At the r²SCAN level, the $\mathrm{C_{N}}$ defect (site 1 of 3) in monoclinic YScN$_{2}$ (C2, #5) (on 1 of 24 sublattice sites) shows a substitution energy of 4.2 eV.
At the r²SCAN level, the (110) surface of W4Mo3 (C2/m) (4.3 Å film) shows a mean distance to the nearest neighbour of 2.488 Å, a distance between the film's outermost nuclei of 3.070 Å and a shortest distance between two atoms of 2.449 Å.
According to LDA, the (10-10) surface of hexagonal Y$_{3}$CuAl$_{5}$ (P-62m, #189) (6.0 Å thick) (remark: doubtful: it includes the strain energy of another functional's geometry) has a surface energy of 1.6 J/m².
According to HSE, a 2D form of SrGe$_{2}$As$_{2}$ has a calculated widest gap near the Fermi level of 1.232 eV and a calculated gap between filled and empty levels of 1.232 eV.
According to LDA, a neutral Al vacancy in AgAlGeS4 (I-4) (35-atom cell) has a calculated widest gap near the Fermi level of 1.910 eV and a calculated gap between filled and empty levels of 0.000 eV.
According to optB88-vdW, the (100) surface of trirutile LiNbWO$_{6}$ (9.4 Å thick) has an ionization energy of 7.8 eV.
At the r²SCAN level, the (001) surface of scheelite-type LiScF$_{4}$ (10.0 Å thick) shows an electron affinity of 3.0 eV.
According to PET-OMAD-S (machine-learned potential), tetragonal CaHfV$_{2}$O$_{8}$ (I-4m2, #119) has an elastic constant C44 of 42.78 GPa, a Poisson's ratio (Hill average) of 0.335, a longitudinal speed of sound in a polycrystal of 6.555 km/s, a transverse speed of sound in a polycrystal of 3.267 km/s and an elastic Debye temperature of 472.6 K.
According to optB88-vdW, the (100) surface of orthorhombic YSc$_{2}$N$_{3}$ (Pmmn, #59) (9.7 Å thick) has an ionization energy of 3.3 eV.
According to r²SCAN, NbW4Mo (Amm2) has a lattice constant a of 4.508 Å, a lattice constant b of 3.183 Å, a lattice constant c of 13.50 Å, a density of 15.84 g/cm³, a mean distance to the nearest neighbour of 2.737 Å and a shortest distance between two atoms of 2.704 Å.
According to r2SCAN+SOC, cubic Au$_{4}$In$_{7}$Bi (P-43m, #215) has a density of states within about 0.4 eV of the Fermi level of 0.337 states/eV per atom.
According to GGA-PBEsol, the $\mathrm{O_{i}}^{0}$ defect in orthorhombic Ti$_{4}$NiAgAl$_{6}$ (Imm2, #44) (pure-element reservoirs, 24-atom supercell) has a formation energy of -2.8 eV.